Calculated properties

compound  space group  case  functional  remark  result
Zr8HfTiGa2  I4/mmm  -  HSE  -  near-Fermi-level density of states (DOS, window half-width ≈ 0.4 eV) 0.898 states/eV per atom
ScCoAgZn  Imm2, no. 44  -  HSE  -  near-Fermi-level density of states (DOS, window half-width ≈ 0.4 eV) 0.388 states/eV per atom; spin polarisation near the Fermi level 12.48 %; largest local spin magnetic moment μ_spin 1.876 μB
BaAlAs2O8  P-3m1, no. 164  -  SCAN+rVV10  -  near-Fermi-level density of states (DOS, window half-width ≈ 0.4 eV) 0.556 states/eV per atom
Fe3Pt2Pd  P4/mmm, no. 123  -  DFT-LDA  -  near-Fermi-level density of states (DOS, window half-width ≈ 0.4 eV) 0.905 states/eV per atom; spin polarisation near the Fermi level -40.44 %; largest local spin magnetic moment μ_spin 2.828 μB
BaSr3Ni4Si4  I4mm, no. 107  -  r²SCAN  -  near-Fermi-level density of states (DOS, window half-width ≈ 0.4 eV) 0.649 states/eV per atom; maximum zone-centre phonon frequency ω_max of the modelled cell 359.1 cm^-1; ΔE_mix vs. P4/nmm BaNiSi and P4/nmm SrNiSi 0.810 meV/atom
Pb3GeO8  P-4m2, no. 115  -  DFT-LDA  -  near-Fermi-level density of states (DOS, window half-width ≈ 0.4 eV) 0.114 states/eV per atom
NbTe2 (niobium ditelluride)  P63/mmc, no. 194  -  optB88-vdW  -  near-Fermi-level density of states (DOS, window half-width ≈ 0.4 eV) 0.703 states/eV per atom
Zr2Sb  I4/mmm, no. 139  -  HSE  -  near-Fermi-level density of states (DOS, window half-width ≈ 0.4 eV) 0.528 states/eV per atom
YRh2Al2  Fmmm, no. 69  -  HISS  -  near-Fermi-level density of states (DOS, window half-width ≈ 0.4 eV) 0.364 states/eV per atom; maximum zone-centre phonon frequency ω_max of the modelled cell 387.3 cm^-1
V6Cu3Ag  Amm2  -  GGA-PBEsol  -  near-Fermi-level density of states (DOS, window half-width ≈ 0.4 eV) 0.786 states/eV per atom; Voigt–Reuss–Hill shear modulus 65.30 GPa; VRH-averaged elastic modulus E 175.1 GPa; maximum zone-centre phonon frequency ω_max of the modelled cell 314.7 cm^-1; ΔE_mix vs. I4/mmm V3Ag2 and I4/mmm V3Cu2 27.98 meV/atom; Poisson's ratio from the Hill-averaged bulk and shear moduli 0.341
HfNbRuZn  I4/mmm, no. 139  -  DFT-LDA  -  near-Fermi-level density of states (DOS, window half-width ≈ 0.4 eV) 0.762 states/eV per atom; ΔE_mix vs. P4/mmm Hf2RuZn and P4/mmm Nb2RuZn 46.35 meV/atom
InAl6Sb3As4  C2/m, no. 12  at 2 GPa  r²SCAN  -  near-Fermi-level density of states (DOS, window half-width ≈ 0.4 eV) 0.324 states/eV per atom
Y2PS  C2/m  -  HSE  -  near-Fermi-level density of states (DOS, window half-width ≈ 0.4 eV) 0.287 states/eV per atom
SnPbGeSi  I212121, no. 24  -  DFT-LDA  -  near-Fermi-level density of states (DOS, window half-width ≈ 0.4 eV) 0.151 states/eV per atom
BaTiRhP2  F222, no. 22  -  DFT-LDA  -  near-Fermi-level density of states (DOS, window half-width ≈ 0.4 eV) 0.489 states/eV per atom
FeGe  Pm-3m  -  GGA-PBEsol  doubtful  near-Fermi-level density of states (DOS, window half-width ≈ 0.4 eV) 0.607 states/eV per atom
TaNbPt4Al6  I4/mmm, no. 139  -  GGA-PBEsol  -  near-Fermi-level density of states (DOS, window half-width ≈ 0.4 eV) 0.348 states/eV per atom; Voigt–Reuss–Hill shear modulus 55.73 GPa; VRH-averaged elastic modulus E 150.5 GPa; elastic constant C11 224.0 GPa; elastic constant C12 150.1 GPa; elastic constant C13 150.6 GPa
LaY2AlC  P4/mmm, no. 123  -  SCAN+rVV10  -  near-Fermi-level density of states (DOS, window half-width ≈ 0.4 eV) 0.472 states/eV per atom
LuScZnIn  I4/mmm, no. 139  -  r2SCAN+D3(BJ)-ATM  -  near-Fermi-level density of states (DOS, window half-width ≈ 0.4 eV) 0.580 states/eV per atom; ΔE_mix vs. P4/mmm Sc2ZnIn and P4/mmm Lu2ZnIn 6.202 meV/atom
W3Zn2CdAl6  Fmmm, no. 69  -  HSE  -  near-Fermi-level density of states (DOS, window half-width ≈ 0.4 eV) 0.065 states/eV per atom
Co9NiIr2  P-62m  -  DFT-LDA  -  near-Fermi-level density of states (DOS, window half-width ≈ 0.4 eV) 1.240 states/eV per atom; spin polarisation near the Fermi level -17.68 %; largest local spin magnetic moment μ_spin 1.601 μB
CuPb2As3  Cc, no. 9  -  BEEF-vdW  -  near-Fermi-level density of states (DOS, window half-width ≈ 0.4 eV) 0.259 states/eV per atom
VW  P-3m1  3 + 3 superlattice  r²SCAN  -  near-Fermi-level density of states (DOS, window half-width ≈ 0.4 eV) 0.911 states/eV per atom; Drude ħω_p (rms average over x, y and z) 6.917 eV; in-plane Drude plasma frequency 7.209 eV; Drude plasma energy ħω_p along the c axis 6.291 eV; ⟨ρλ⟩ (orientational average) 6.226 10⁻¹⁶ Ω m²; in-plane ρλ product 5.718 10⁻¹⁶ Ω m²
Zr3Hf3Ge2Si  P-62m, no. 189  -  r²SCAN  -  near-Fermi-level density of states (DOS, window half-width ≈ 0.4 eV) 0.545 states/eV per atom; maximum zone-centre phonon frequency ω_max of the modelled cell 423.0 cm^-1